According to PBE0@PBE, a (100)-oriented surface of alpha-potassium bifluoride (t_film = 8.4 Å) has an ionization potential of 10.40 eV.

According to rev-vdW-DF2, a two-dimensional structure of ScVAs₂Br₂ in No. 6 (2-layer) (remark: doubtful) has an ionization potential of 5.66 eV.

At the HSE03 level, a (010)-oriented surface of GeSiN₂O in No. 8 (t_film = 7.5 Å) shows an ionization potential of 7.23 eV.

At the GGA-PBE level, a (11-20)-oriented surface of Hg₂STe in No. 160 (t_film = 8.7 Å) shows an ionization potential of 5.23 eV.